Calculated properties

GGA-PBEsol gives Ga₅P₃As₂ [R3m] a harmonic mean of the directional hole effective masses of 0.155 m0.
GGA-PBE predicts that the magnesium cadmium zinc selenide Mg₂CdZnSe₄ [Cm] has a harmonic mean of the directional hole effective masses of 0.429 m0.
LDA gives B₂NP [P-6m2] a harmonic mean of the directional hole effective masses of 0.082 m0.
mBJ gives the gallium aluminum indium nitride Ga₃AlIn₂N₆ [P31m] ([1-100] axis strained uniaxially by -3%) a harmonic mean of the directional hole effective masses of 0.593 m0.
GGA-PBE predicts that the lanthanum niobium oxide La₃NbO₇ [Cmcm] ([100] axis strained uniaxially by -3%) has a harmonic mean of the directional hole effective masses of 2.507 m0, a ΔE vs. the undeformed cell of 7.138 meV per atom and a uniaxial tensile stress (negative in compression) of -4.817 GPa.
r²SCAN gives delafossite copper tantalum nitride ((10-10) biaxial strain, ε = +1.6%) a harmonic mean of the directional hole effective masses of 0.356 m0, a ΔE vs. the undeformed cell of 9.410 meV per atom and an avg. in-plane stress (+ = tension) of 7.676 GPa.
GGA-PBE predicts that BiIn3O6 [R3] has a harmonic mean of the directional hole effective masses of 2.575 m0.
LDA predicts that iron arsenide sulfide (FeAsS) [P2₁/c] (remark: doubtful) has a harmonic mean of the directional hole effective masses of 1.635 m0.